{"formula": "a-Ni₀.₅Zr₀.₅", "xc": "r²SCAN", "remark": "a learned potential made the glass; this method failed its lab check", "total thermal conductivity at 300 K [W/(m K)]": 5.00, "electronic thermal conductivity at 300 K [W/(m K)]": 4.35, "vibrational thermal conductivity at 300 K [W/(m K)]": 0.65}
{"formula": "amorphous Co41B24Al20Fe15", "xc": "r²SCAN", "remark": "a learned potential made the glass; this method failed its lab check", "vibrational thermal conductivity at 300 K [W/(m K)]": 0.84}
{"formula": "a-Zn₀.₇₈In₀.₂₂O₁.₁₁", "xc": "r²SCAN+rVV10", "remark": "a learned potential made the glass", "harmonic heat capacity (500 K) [J/(g K)]": 0.515, "harmonic heat capacity (600 K) [J/(g K)]": 0.528}
{"formula": "amorphous Ge30Nb26Ta24Hf20 oxide", "xc": "r²SCAN+rVV10", "remark": "a learned potential made the glass; this method failed its lab check; its conductivities tend to be low", "Allen-Feldman thermal conductivity at 300 K [W/(m K)]": 0.656, "thermal diffusivity at 300 K [mm²/s]": 0.306}
{"formula": "a-Hf₀.₆₁Si₀.₂₄Zr₀.₁₅OxNy (N/(N+O) = 0.23)", "xc": "r²SCAN+rVV10", "remark": "a learned potential made the glass", "harmonic heat capacity (100 K) [J/(g K)]": 0.129, "harmonic heat capacity (150 K) [J/(g K)]": 0.193, "harmonic heat capacity (200 K) [J/(g K)]": 0.244, "harmonic heat capacity (250 K) [J/(g K)]": 0.285, "harmonic heat capacity (300 K) [J/(g K)]": 0.316, "harmonic heat capacity (400 K) [J/(g K)]": 0.357}
{"formula": "a-Ge₂₅Sb₂₀Te₅₅", "xc": "r²SCAN+rVV10", "remark": "a learned potential made the glass; this method failed its lab check; its conductivities tend to be low", "Allen-Feldman thermal conductivity (600 K) [W/(m K)]": 0.156}
{"formula": "a-SiOxNy (N/(N+O) = 0.4)", "xc": "r²SCAN+rVV10", "remark": "a learned potential made the glass", "harmonic heat capacity (500 K) [J/(g K)]": 0.963, "harmonic heat capacity (600 K) [J/(g K)]": 1.03}
{"formula": "amorphous Ni50B35Ta15", "xc": "r²SCAN", "remark": "a learned potential made the glass; this method failed its lab check", "total thermal conductivity (100 K) [W/(m K)]": 1.79, "total thermal conductivity (150 K) [W/(m K)]": 2.57, "total thermal conductivity (200 K) [W/(m K)]": 3.29, "total thermal conductivity (250 K) [W/(m K)]": 4.00, "total thermal conductivity (400 K) [W/(m K)]": 6.06, "total thermal conductivity (500 K) [W/(m K)]": 7.42}
{"formula": "a-Zr₀.₄₂Te₀.₅₈O₂", "xc": "r²SCAN+rVV10", "remark": "a learned potential made the glass; this method failed its lab check; its conductivities tend to be low", "Allen-Feldman thermal conductivity (100 K) [W/(m K)]": 0.312, "Allen-Feldman thermal conductivity (150 K) [W/(m K)]": 0.417, "Allen-Feldman thermal conductivity (200 K) [W/(m K)]": 0.492, "Allen-Feldman thermal conductivity (250 K) [W/(m K)]": 0.546, "Allen-Feldman thermal conductivity (400 K) [W/(m K)]": 0.635, "Allen-Feldman thermal conductivity (500 K) [W/(m K)]": 0.663}
{"formula": "amorphous Hf51Nb28Si16Al5 oxide", "xc": "r²SCAN with HSE06's shift", "remark": "a learned potential made the glass", "calculated Tauc gap [eV]": 4.468, "refractive index at 633 nm": 2.002}
{"formula": "a-Zn₀.₅₄In₀.₄₆O₁.₂₃", "xc": "r²SCAN+rVV10", "remark": "a learned potential made the glass", "mean Born charge (In) [e]": 3.20, "mean Born charge (O) [e]": -2.12, "mean Born charge (Zn) [e]": 2.11}
{"formula": "amorphous Si71Al29 oxide", "xc": "HSE", "remark": "a learned potential made the glass", "calculated gap with tail states [eV]": 5.945}